When Er (P63/mmc) is measured, the ordered moment is 9 μB (hcp, for Er, neutron diffraction). Er (space group P63/mmc) was studied in DFT (PBE) (remark: 4f moments left out), where its spin contribution to the Er magnetic moment equals 0.00 μ_B.